Crystal; Space group; Method; Remark; Result
Mg5Te4Se; I-4m2; HSEsol; -; "electronic part of the relative permittivity (εel) 4.91; min. optical phonon freq. (Γ point) 40 1/cm; highest zone-centre phonon wavenumber with the longitudinal-optical (LO) correction 303 1/cm"
shandite-type Ni3S2Sn2; #166; r2SCAN+rVV10; -; "modulus of rigidity (G) 44 GPa; elastic modulus (E) 113 GPa"
ZrSiO3; R-3; r2SCAN+U+rVV10; -; V/N 12.1 Å³ per atom
MgHgZn2Se4; I-42m; r2SCAN+rVV10; -; r2SCAN-BTE phonon thermal conductivity at 300 K, maximised over all directions 2.67 W/m-K
BCoTb; #129; r2SCAN+DMFT at 600 K with a fixed double counting; 4f levels left out; "T_vis of a 10 nm metal film from DMFT 29 %; band gap in the paramagnetic state (DMFT optics) 0.0 eV; ratio of DMFT to DFT optical spectral weight up to 0.5 eV 97 %; α_DMFT(λ = 5000 nm) 33.6 per μm; DMFT reflectance at 5000 nm 92 %; flat-surface solar absorptivity calculated by DMFT 47.9 %"
(01-15) IrPt4 surface; #166; DFT-r2SCAN; -; surface energy per unit area 1.79 J/m²
AlCa3Ge3; #44; DFT-r2SCAN; -; V/N 24.1 Å³ per atom
Ho2Be2SiO7; P-421m; DFT-HSE06; 4f levels left out; calculated electronic band gap 6.90 eV